Computed values

Within scalar-relativistic Hartree-Fock, an isolated pair of neutral Sn and Hf atoms (lowest electronic state found, spin-unrestricted) (remark: unlike r2SCAN's) is found to have an excess of α over β electrons at an interatomic distance of 2.2 Å of 2 and an excess of α over β electrons at an interatomic distance of 2.4 Å of 4.
an isolated pair of neutral Ge and Ba atoms (lowest electronic state found, spin-unrestricted) was studied in scalar-relativistic r²SCAN (remark: spin-contaminated, so the true ground state's may differ), where its excess of α over β electrons at an interatomic distance of 0.45 Å equals 0.00.
an isolated pair of neutral Kr and Zr atoms (lowest electronic state found, spin-unrestricted) was studied in scalar-relativistic LDA (remark: unlike r2SCAN's), where its excess of α over β electrons at an interatomic distance of 1.3 Å equals 2, its excess of α over β electrons at an interatomic distance of 1.4 Å equals 2, its excess of α over β electrons at an interatomic distance of 1.5 Å equals 2, its excess of α over β electrons at an interatomic distance of 1.6 Å equals 2, its excess of α over β electrons at an interatomic distance of 2.2 Å equals 2 and its excess of α over β electrons at an interatomic distance of 2.4 Å equals 2.
Within scalar-relativistic ωB97M-V, a single gas-phase pair of neutral Cr and Pb atoms (lowest-energy spin-unrestricted solution found) (remark: unlike r2SCAN's) is found to have an excess of α over β electrons at an interatomic distance of 1.2 Å of 0.00, an excess of α over β electrons at an interatomic distance of 1.3 Å of 2, an excess of α over β electrons at an interatomic distance of 1.4 Å of 2 and an excess of α over β electrons at an interatomic distance of 1.5 Å of 2.
an isolated pair of neutral He and Sr atoms (lowest electronic state found, spin-unrestricted) was studied in scalar-relativistic ωB97M-V (remark: unlike r2SCAN's), where its excess of α over β electrons at an interatomic distance of 0.07 Å equals 2, its excess of α over β electrons at an interatomic distance of 0.1 Å equals 0.00, its excess of α over β electrons at an interatomic distance of 0.125 Å equals 0.00, its excess of α over β electrons at an interatomic distance of 0.15 Å equals 0.00, its excess of α over β electrons at an interatomic distance of 0.4 Å equals 0.00 and its excess of α over β electrons at an interatomic distance of 0.45 Å equals 0.00.
Within scalar-relativistic r²SCAN, a single gas-phase pair of neutral Co and Re atoms (lowest-energy spin-unrestricted solution found) is found to have an excess of α over β electrons at an interatomic distance of 0.3 Å of 2, an excess of α over β electrons at an interatomic distance of 0.35 Å of 2, an excess of α over β electrons at an interatomic distance of 0.4 Å of 2, an excess of α over β electrons at an interatomic distance of 0.45 Å of 2, an excess of α over β electrons at an interatomic distance of 0.5 Å of 2 and an excess of α over β electrons at an interatomic distance of 0.6 Å of 4.
Within scalar-relativistic MP2, a single gas-phase pair of neutral Cr and Cu atoms (lowest-energy spin-unrestricted solution found) (remark: unlike r2SCAN's) is found to have an excess of α over β electrons at an interatomic distance of 0.5 Å of 5 and an excess of α over β electrons at an interatomic distance of 1.2 Å of 3.
Within scalar-relativistic r²SCAN, a single gas-phase pair of neutral Ar and Tc atoms (lowest-energy spin-unrestricted solution found) is found to have an excess of α over β electrons at an interatomic distance of 0.6 Å of 1, an excess of α over β electrons at an interatomic distance of 0.7 Å of 1, an excess of α over β electrons at an interatomic distance of 0.8 Å of 1, an excess of α over β electrons at an interatomic distance of 0.9 Å of 1, an excess of α over β electrons at an interatomic distance of 1 Å of 3 and an excess of α over β electrons at an interatomic distance of 1.1 Å of 3.